Computed values

Calculations on Ta2NbWGe2Si6 (space group I4mm) with DFT (r2SCAN) yield a density of states within about 0.4 eV of the Fermi energy of 0.255 states/eV per atom and a highest zone-center phonon frequency of the computed cell of 364.0 cm⁻¹.
Calculations on Pd$_2$Pt$_2$Te$_6$SeS (space group Cm) with r²SCAN+D3(BJ) yield a density of states within about 0.4 eV of the Fermi energy of 0.417 states/eV per atom, a highest zone-center phonon frequency of the computed cell of 234.6 cm⁻¹ and an enthalpy of mixing ΔH$_{mix}$ from the P3m1 end members PtPdTe$_3$Se and PtPdTe$_3$S of 0.801 meV atom⁻¹.
Calculations on Ni5PtB6 (space group Cm) with DFT (PBEsol) yield a density of states within about 0.4 eV of the Fermi energy of 0.311 states/eV per atom.
With DFT (r2SCAN), we obtain for A15 Mo3Ge (space group Pm-3n) a density of states within about 0.4 eV of the Fermi energy of 0.484 states/eV per atom, a shear modulus (VRH average) of 127.7 GPa, a Hill Young's modulus E$_H$ of 327.8 GPa, an elastic constant C$_{11}$ of 462.2 GPa, an elastic constant C$_{12}$ of 148.2 GPa and an elastic constant C$_{44}$ of 111.1 GPa.
Calculations on AlCuV (space group P4/nmm) with vdW-DF-cx yield a density of states within about 0.4 eV of the Fermi energy of 0.576 states/eV per atom.
With DFT (PBEsol), we obtain for CuNi$_2$Ir (space group P4/mmm) a density of states within about 0.4 eV of the Fermi energy of 1.239 states/eV per atom and a highest zone-center phonon frequency of the computed cell of 277.3 cm⁻¹.
With DFT (r2SCAN), we obtain for Ga$_4$NAs$_3$ (space group Cm) a density of states within about 0.4 eV of the Fermi energy of 0.050 states/eV per atom.
Calculations on Cd$_2$Pd (space group I4/mcm) (constrained to the PdIn$_2$ lattice) with DFT (PBEsol) yield a density of states within about 0.4 eV of the Fermi energy of 0.316 states/eV per atom, a Drude plasma energy ħω_p averaged over directions of 5.771 eV, a Drude plasma frequency for light polarized in the basal plane of 6.290 eV, a ħω_p,c of 4.559 eV, a (ρλ)_avg over directions of 15.00 10⁻¹⁶ Ω m² and an ab-plane ρ × λ of 12.85 10⁻¹⁶ Ω m².
With optB86b-vdW, we obtain for NiPtPd8Bi2 (space group C2/m) a density of states within about 0.4 eV of the Fermi energy of 0.910 states/eV per atom.
Calculations on Cu$_6$Zn$_2$MgBa$_3$ (space group C2/m) with hybrid DFT (HSE06) (remark: doubtful) yield a density of states within about 0.4 eV of the Fermi energy of 0.434 states/eV per atom.
Calculations on TiNi2Pt2 (space group C2/m) with hybrid DFT (HSE06) yield a density of states within about 0.4 eV of the Fermi energy of 0.746 states/eV per atom, a shear modulus (VRH average) of 70.21 GPa, a Hill Young's modulus E$_H$ of 191.1 GPa, a highest zone-center phonon frequency of the computed cell of 224.9 cm⁻¹, an enthalpy of mixing ΔH$_{mix}$ from the I4/m end members TiNi$_4$ and TiPt$_4$ of -73.08 meV atom⁻¹ and a Poisson's ratio (Hill) of 0.361.
With HSE12s, we obtain for MgLaMn2Al (space group F222) a density of states within about 0.4 eV of the Fermi energy of 0.497 states/eV per atom and a spin polarization near E$_F$ of 15.30 %.
With TM, we obtain for AlB2-type zirconium boride a density of states within about 0.4 eV of the Fermi energy of 0.097 states/eV per atom.
With rVV10, we obtain for ReMo3Se8 (space group P-6m2) a density of states within about 0.4 eV of the Fermi energy of 0.344 states/eV per atom, a shear modulus (VRH average) of 27.15 GPa, a Hill Young's modulus E$_H$ of 67.76 GPa, an elastic constant C$_{11}$ of 122.5 GPa, an elastic constant C$_{12}$ of 30.38 GPa and an elastic constant C$_{13}$ of 17.84 GPa.
Calculations on Sc$_4$YLa$_3$Sb$_4$ (space group I4mm) (+1.8% [001]/[100] shear strain) with HISS yield a density of states within about 0.4 eV of the Fermi energy of 0.615 states/eV per atom, a strain energy of 1.103 meV atom⁻¹ and a stress in shear of 0.711 GPa.
With DFT (LDA), we obtain for Bi$_3$Sn$_4$Mg$_2$As (space group Cm) a density of states within about 0.4 eV of the Fermi energy of 0.384 states/eV per atom.
With TPSS, we obtain for Fe$_2$BaPAs (space group Fmm2) a density of states within about 0.4 eV of the Fermi energy of 0.701 states/eV per atom.
With DFT (r2SCAN), we obtain for In$_3$MgNi$_2$Rh$_2$ (space group Fmmm) a density of states within about 0.4 eV of the Fermi energy of 0.516 states/eV per atom, a highest zone-center phonon frequency of the computed cell of 293.9 cm⁻¹ and an enthalpy of mixing ΔH$_{mix}$ from the P4/mmm end members RhNiMg$_2$ and RhNiIn$_2$ of -49.69 meV atom⁻¹.
With vdW-DF-cx, we obtain for Hf3TiPd2 (space group P4mm) a density of states within about 0.4 eV of the Fermi energy of 0.719 states/eV per atom.
With DFT (LDA), we obtain for AuCuPd$_8$ (space group Cmmm) a density of states within about 0.4 eV of the Fermi energy of 1.441 states/eV per atom.
Calculations on ordered ZrTe$_{0.75}$Se$_{1.25}$ (space group Cm) with rVV10 yield a density of states within about 0.4 eV of the Fermi energy of 0.231 states/eV per atom, a shear modulus (VRH average) of 19.23 GPa, a Hill Young's modulus E$_H$ of 47.71 GPa, a highest zone-center phonon frequency of the computed cell of 230.6 cm⁻¹, an enthalpy of mixing ΔH$_{mix}$ from the P-3m1 end members ZrTe$_2$ and ZrSe$_2$ of 10.45 meV atom⁻¹ and a Poisson's ratio (Hill) of 0.240.
With AM05, we obtain for tetragonal Mg8Ir2MnCu (space group P422) (remark: not the ground state) a density of states within about 0.4 eV of the Fermi energy of 0.556 states/eV per atom, a spin polarization near E$_F$ of -38.33 % and a largest atomic spin magnetic moment of 3.618 μ_B.
Calculations on Ti6AlSiC4 (space group P-6m2) with r²SCAN+rVV10+SOC yield a density of states within about 0.4 eV of the Fermi energy of 0.304 states/eV per atom.
Calculations on AgMgBa (space group P4/nmm) with DFT (r2SCAN) yield a density of states within about 0.4 eV of the Fermi energy of 0.723 states/eV per atom and a highest zone-center phonon frequency of the computed cell of 210.3 cm⁻¹.